DFT-r2SCAN predicts that In diffusion along the coincidence interface of Cu(111) with Ti-terminated TiN(111) (matched at 4:3 surface cells, rotated by 30°, TiN strained by -2.4% and -2.4%) (remark: this method missed its lab check; an idealized interface; may depend on the cell's width) has a segregation energy relative to the most stable site in bulk Cu (negative = favourable) of -0.15 eV.